DFT results

Within r2SCAN+rVV10, one Li atom on free-standing pristine graphene, at 6% biaxial tension (where it lands) (remark: the spin state depends on the k-mesh) is found to have a Hirshfeld magnetic moment of Li of 0.00 Bohr magnetons and a net spin magnetization of 0 Bohr magnetons.